DFT results

crystal & system & theory & remark & ICOHP_avg of retained Ga–O back bonds following the modification step (lifted surface Ga coordinated by 3 introduced Cl) [eV] \\
\hline
rearranged bare β-Ga$_2$O$_3$(010) after HCl adsorption to a coverage of 10.2 nm⁻² & surface area of 1.37 nm² per cell & r2SCAN+rVV10 & a rebuilt layer, which a real surface needn't reach; from a provisional projection & -4.94 \\